DFT results

Compound, Case, Theory, Remark, Wavenumber of the soft transverse optical phonon polarised along a [cm⁻¹], Soft-mode wavenumber along b [cm⁻¹], c-axis soft-mode frequency [cm⁻¹], Fractional soft-mode contribution to ε_ion along a, Ratio of the soft-mode dielectric strength to the ionic permittivity along b, Δε_soft/ε_ion along c
"TiO2 (anatase, 16 f.u.) with 2 of the Ti sites occupied by Al and 1 of the O sites vacant", "lowest-energy configuration in the search, zero-stress geometry, symmetry P2/m, a ≤ b along the parent anatase axes", r²SCAN+rVV10, this method missed its lab check; its symmetry isn't settled, 271, 247, 6, 0.37, 0.39, 0.14